Computed values

r2SCAN+rVV10 gives TlCs₃Br₄ in P2/c a splitting of the top two valence bands of 0.00 eV.
r²SCAN gives La2OSeCl2 in Pmc21 a splitting of the top two valence bands of 0.63 eV.
r2SCAN+rVV10 gives NOF in P2₁2₁2₁ a splitting of the top two valence bands of 0.00 eV.
r2SCAN+rVV10 predicts that TiTl₂Cl₆ in Fm3̄m has a splitting of the top two valence bands of 0.06 eV.
r2SCAN+rVV10 predicts that Ba₆N₃HBr₂ in P3̄m1 has a splitting of the top two valence bands of 0.00 eV.
r2SCAN+rVV10 predicts that Bi₆GeTe₁₀ in R3̄m has a splitting of the top two valence bands of 0.02 eV.
r2SCAN+rVV10 predicts that SmNa₂KI₆ in R3 has a splitting of the top two valence bands of 0.00 eV.
r²SCAN gives AlCaNaH₆ in F4̄3m a splitting of the top two valence bands of 2.77 eV.
r2SCAN+rVV10 predicts that ScCs₃Se₃ in C2/m has a splitting of the top two valence bands of 0.04 eV.
r²SCAN predicts that RbKGa3 in I4/mmm has a splitting of the top two valence bands of 0.28 eV.
r²SCAN gives YCu2ScO4 in P-3m1 a splitting of the top two valence bands of 0.00 eV.
r2SCAN+rVV10 gives C₂₄H₂₈LiN₈S₄Sm in I4̄ a splitting of the top two valence bands of 0.06 eV.